{"compound": "LaSiTe3", "space_group": "No. 14", "method": "r2SCAN+rVV10", "density-of-states mass of conduction electrons [m0]": 1.3, "conduction band effective density of states N_c at 300 K [per cm³]": 3.6e+19, "E_CB2 − E_CB1 [eV]": 0.00, "effective hole mass [m0]": 0.93, "DOS effective mass m*_DOS (holes) [m0]": 1.9, "effective density of states in the valence band at 300 K [per cm³]": 6.4e+19}
{"compound": "Ir6MnV", "space_group": "No. 123", "method": "r2SCAN", "principal EFG component V_zz at the V site [×10²¹ V/m²]": -0.57, "η_Q(V)": 0.00, "magnitude of the V quadrupole coupling constant [MHz]": 0.715, "frequency of the uppermost V NQR line [MHz]": 0.153, "principal EFG component V_zz at the Mn site [×10²¹ V/m²]": -0.92, "η_Q(Mn)": 0.00}
{"compound": "CaGaO(BO3)", "space_group": "Ccc2", "method": "r2SCAN shifted to the HSE06 gap", "direct optical absorption onset E_onset at 1 μm⁻¹ [eV]": 6.07, "computed absorption onset energy minus bandgap [eV]": 0.21, "direct optical absorption onset E_onset at 10 μm⁻¹ [eV]": 6.96, "direct absorption coefficient at 589 nm [per μm]": 0.00, "maximum theoretical PV efficiency for a 0.5-micrometer-thick absorber (direct absorption only) [%]": 0.0}
{"compound": "PPtS", "space_group": "No. 60", "method": "HSE06", "computed direct band gap [eV]": 2.66, "computed E_g (with SOC) [eV]": 2.38, "computed SOC-corrected minimum direct gap [eV]": 2.58}
{"compound": "GaPdRhTi", "space_group": "No. 119", "method": "r2SCAN", "principal EFG component V_zz at the Ti site [×10²¹ V/m²]": -0.69, "η_Q(Ti)": 0.00, "magnitude of the Ti quadrupole coupling constant [MHz]": 4.12, "frequency of the uppermost Ti NQR line [MHz]": 0.883, "principal EFG component V_zz at the Rh site [×10²¹ V/m²]": -2.81, "η_Q(Rh)": 0.00}
{"compound": "Au9BiGa2", "space_group": "No. 191", "method": "r2SCAN", "maximum ρλ over the transport axes [×10⁻¹⁶ Ω m²]": 16.4}
{"compound": "CaS6Sr", "space_group": "No. 5", "method": "r2SCAN", "S 3p orbital occupancy per atom": 4.6, "S 3p-band center vs. VBM (occupied states) [eV]": -3.86}
{"compound": "CS3Zr3", "space_group": "No. 11", "method": "r2SCAN", "computed band gap [eV]": 0.00}
{"compound": "Cu2Ga2Mg7", "space_group": "No. 12", "method": "r2SCAN", "crystal density [g/cm3]": 3.54}
{"compound": "AgF4Sr", "space_group": "No. 88", "method": "r2SCAN", "average Bader volume per Ag atom [Å^3]": 17.2, "average Bader volume per Sr atom [Å^3]": 16.1, "average Bader volume per F atom [Å^3]": 14.0}
{"compound": "CuIn3Sc5", "space_group": "No. 193", "method": "r2SCAN", "maximum ρλ over the transport axes [×10⁻¹⁶ Ω m²]": 44.5}
{"compound": "AlGe3La2Rh4", "space_group": "No. 115", "method": "r2SCAN", "compression modulus [GPa]": 137}
{"compound": "FeMnNb6", "space_group": "No. 139", "method": "r2SCAN", "average Bader charge of Nb [e]": 0.19, "average Bader charge of Mn [e]": -0.45, "average Bader charge of Fe [e]": -0.70}
{"compound": "AuHf2Pd2", "space_group": "No. 63", "method": "r2SCAN", "second-order elastic constant C11 [GPa]": 247, "second-order elastic constant C12 [GPa]": 124, "second-order elastic constant C13 [GPa]": 118, "second-order elastic constant C22 [GPa]": 276, "second-order elastic constant C23 [GPa]": 102, "second-order elastic constant C33 [GPa]": 259}
{"compound": "Cl8Ge2RbSb", "space_group": "No. 2", "method": "r2SCAN+rVV10", "computed band gap [eV]": 2.35}
{"compound": "AsKLi2O4", "space_group": "No. 121", "method": "r2SCAN", "principal EFG component V_zz at the O site [×10²¹ V/m²]": 12.1, "η_Q(O)": 0.24, "magnitude of the O quadrupole coupling constant [MHz]": 7.49, "frequency of the uppermost O NQR line [MHz]": 2.22}